Pd4AgAu2 (C2), Imm2 order
functional: PET-OMat-S (machine-learned potential)
E − E(C2/c ordering): 4.402 meV/atom

LuInCl6 (#5)
functional: HSE06+D3
E − E(C2/c ordering): 5.652 meV/atom

NaSbTe2 (#43)
functional: HSE06 hybrid DFT
remark: doubtful: the cells may differ in a second way, such as a distortion that only some of them made, so their differences needn't come from the stated change
E − E(C2/c ordering): 2.641 meV/atom

Pb3SSe2 (C2/m), Immm order
functional: HSE12s
remark: doubtful: it includes the strain energy of another functional's geometry
E − E(C2/c ordering): 0.197 meV/atom